DFT (PBE) predicts that the magnesium gold antimonide MgAuSb [P6₃mc] has a theoretical band gap of 0.0 eV.
HSE06+D3 predicts that ScMgAsSe [P4/mmm] has a theoretical band gap of 0.0 eV.
r2SCAN+D4 gives F₁₂Hg₃Sb₂ [P1̄] a theoretical band gap of 2.2 eV.
HSE06 hybrid DFT gives GeLi₂O₄Zn [Pc] a theoretical band gap of 5.1 eV.
HSE06 hybrid DFT gives the cesium strontium arsenide CsSrAs [P6̄2m] a theoretical band gap of 0.8 eV.
r2SCAN+rVV10 predicts that Na2Ca2Ta3O10 [I4/mmm] has a theoretical band gap of 0.0 eV.
HSE06 hybrid DFT predicts that V2Te4O13 [P21/c] has a theoretical band gap of 3.7 eV.
HSE06 hybrid DFT predicts that the nickel selenide NiSe [R3m] has a theoretical band gap of 0.0 eV.
DFT (PBEsol) gives AsGe₂Li₃Sc₃ [P6̄2m] a theoretical band gap of 0.0 eV.
r2SCAN+rVV10 predicts that the lanthanum tin iodide LaSnI₅ [Cmcm] has a theoretical band gap of 1.0 eV.
r2SCAN meta-GGA gives the rubidium sodium lutetium fluoride Rb₅Na₇Lu₄F₂₄ [P2₁] a theoretical band gap of 6.2 eV.
HSE06 hybrid DFT gives the rubidium zinc titanium oxide Rb₂ZnTiO₄ [C222₁] a theoretical band gap of 5.2 eV.